crystal	symmetry	case	theory	remark	result
MgBeZn2Se4	I-42m, #121	-	M05-2X	-	calculated direct gap Eg,dir 5.621 eV
Cu4LiAl	C2/m	+2% uniaxial strain along [001]	HISS	doubtful: it relaxed to a cell whose proportions differ from the given one's by over 8%	calculated E_gap 0.0 eV
Pd8Al	I4/mmm	at 6 GPa	mBEEF	-	mean atomic volume 14 A^3/atom
Au2CdGeTe4	I-42m	-	GAM	-	mean atomic volume 35 A^3/atom